{"formula": "SiO2(101) (α-cristobalite, single SiOH: 4.9 nm⁻²)", "case": "Zn atom (in C6H18SbSi2Zn; bonded to Sb, and to O of the surface) of the adsorbed product of the step O-ZnCl* + Sb(SiMe3)3 → O-Zn(Sb(SiMe3)2)* + SiMe3Cl (earlier: ZnCl2 binds at O-H and loses Cl as HCl), coverage 0.61 per nm²", "xc": "r2SCAN on r2SCAN+rVV10 geometries", "remark": "the product may have lower forms; less sure, as electrons probably drifted into a level that the hole pulls down", "final-state Bader charge of Zn, including the core-hole charge [e]": 1.19, "Bader electrons gained by the adsorbate upon core-hole creation (overestimates the charge transfer)": 0.15}
{"formula": "zinc-blende ZnS", "sg": "F-43m", "case": "silver substitutional on zinc next to a zinc vacancy defect, charge -1, atom: Zn with 3 S at 2.25 to 2.28 Å, 4.2 Å from the defect", "xc": "r2SCAN", "ground-state Bader charge of Zn [e]": 0.91, "change in Zn Bader charge relative to the perfect crystal [e]": -0.03}